Computed values

Al in Fm-3m, (111) surface, 9.3 Å film by DFT-PBE => surface energy γ 0.85 J/m² [measured: Al (Fm-3m): mean surface energy 1.14 J/m² (at 23-32% of melting temperature, possibly oxidized surface, void annealing)]